Crystal; Space group; Case; Functional; Magnetic moment [μB/atom]
cubic SnNi₂Li; Fm3̄m; at the lattice parameters of MgNi₂Sn; DFT-PBEsol; 0.0
cubic Al₂CuCo; Fm3̄m; at the lattice parameters of RhCuAl₂; WC; 0.0